* GeTi2SnO8 (space group R3m): WC (remark: doubtful: it includes the strain energy of another functional's geometry) energy of mixing from GeTi3O8 and GeSn3O8 in the R3m structure -19.11 meV/atom